DFT results

amorphous In-Ga-Zn-O (In:Ga:Zn = 4:1:1), In atom (with a share of the trapped electrons; neighbours O at 2.15, 2.16, 2.21, 2.21 and 2.32 Å; nearest metal In at 2.96 Å; 2.12 Å from the defect) at an O vacancy (charge 0; the missing O was bonded to 4 In; nearest metals In at 1.8 Å, In at 2.1 Å, In at 2.2 Å, In at 2.8 Å and In at 3.5 Å); r2SCAN (remark: such values missed their lab check, which had only other elements; a learned potential made the glass; includes a lasting rearrangement of the glass); quadrupole coupling C_Q of ¹¹⁵In: -204 MHz; field-gradient asymmetry η: 0.25
amorphous In-Ga oxide (In:Ga = 2:1), In atom (bonded to 6 O; 3.53 Å from the defect) at an O vacancy with one H 2.6 Å away (charge -1; as H on metal; the missing O was bonded to 2 In and 1 Ga; the metals nearest to the vacant site are In at 1.4 Å, In at 1.9 Å, Ga at 2.2 Å, In at 3.4 Å and In at 3.4 Å); LAK on r²SCAN geometries (remark: such values missed their lab check, which had only other elements; a learned potential made the glass; metals trap two of the electrons, and in HSE06 such forms are almost never as stable as charge +1); quadrupole coupling C_Q of ¹¹⁵In: -88 MHz
amorphous In-Ga-Zn-O (In:Ga:Zn = 1:1:4), In atom (with a share of the trapped electrons; neighbours O at 2.11, 2.12 and 2.12 Å; nearest metal In at 2.80 Å; 1.77 Å from the defect) at an O vacancy with one H 3.6 Å away (charge -1; as H on metal; the missing O was bonded to 2 In and 2 Zn; the metals nearest to the vacant site are In at 1.8 Å, In at 2.1 Å, Zn at 2.3 Å, Zn at 2.4 Å and In at 3.5 Å); LAK on r²SCAN geometries (remark: such values missed their lab check, which had only other elements; a learned potential made the glass; it may ionize in a larger cell; metals trap two of the electrons, and in HSE06 such forms are almost never as stable as charge +1; the sign means little, as η is near 1); quadrupole coupling C_Q of ¹¹⁵In: -201 MHz; field-gradient asymmetry η: 0.89
amorphous In-Ga-Zn-O (In:Ga:Zn = 1:4:1), In atom (bonded to 6 O at 2.12 to 2.24 Å), pristine structure from quench run 8; HSE06 on r²SCAN geometries (remark: such values missed their lab check, which had only other elements; a learned potential made the glass); quadrupole coupling C_Q of ¹¹⁵In: -61 MHz
a-In-Zn-O (cation ratio In:Zn = 5:1), In atom (bonded to 5 O at 2.01 to 2.26 Å), pristine structure from quench run 5; HSE06 on r²SCAN geometries (remark: such values missed their lab check, which had only other elements; a learned potential made the glass; the sign means little, as η is near 1); quadrupole coupling C_Q of ¹¹⁵In: 260 MHz
a-In-Zn-O (cation ratio In:Zn = 1:3), In atom (bonded to 6 O; 3.77 Å from the defect) at an O vacancy with one H 3.7 Å away (charge -1; as H on metal; the missing O was bonded to 4 Zn; the metals nearest to the vacant site are Zn at 1.3 Å, Zn at 1.7 Å, Zn at 1.7 Å, Zn at 2.8 Å and In at 3.3 Å); HSE06 on r²SCAN geometries (remark: such values missed their lab check, which had only other elements; a learned potential made the glass; it may ionize in a larger cell; metals trap two of the electrons, and in HSE06 such forms are almost never as stable as charge +1; includes a lasting rearrangement of the glass); quadrupole coupling C_Q of ¹¹⁵In: -132 MHz
amorphous In-Ga-Zn-O (In:Ga:Zn = 1:2:1), In atom (bonded to 5 O at 2.10 to 2.21 Å), pristine structure from quench run 8; r2SCAN (remark: such values missed their lab check, which had only other elements; a learned potential made the glass); quadrupole coupling C_Q of ¹¹⁵In: 239 MHz; field-gradient asymmetry η: 0.26
amorphous In-Ga-Zn-O (In:Ga:Zn = 3:2:1), In atom (bonded to 5 O; to 6 O without the defect; 3.15 Å from the defect) at an O vacancy holding two H (charge +2; as one H on metal and a hydroxyl; the missing O was bonded to 2 In, 1 Ga and 1 Zn; nearest metals Zn at 1.8 Å, Ga at 1.9 Å, In at 2.8 Å, In at 2.8 Å and In at 3.2 Å); r2SCAN (remark: such values missed their lab check, which had only other elements; a learned potential made the glass); quadrupole coupling C_Q of ¹¹⁵In: 330 MHz; field-gradient asymmetry η: 0.64